Calculated properties

1. TaP (I41md), free-standing 0.57 nm thick (001) film, 4 atomic layers, unlike faces with the top one Ta-terminated, with 9 F atoms/nm² adsorbed in an ordered layer on the top face, 300 K, current along the more conductive in-plane <100> axis: PBEsol on rescaled r2SCAN geometries (remark: not checked against measurements; for the clean film: functionals differ widely on its moments) ballistic conductance relative to the clean film along the same crystal direction 1.04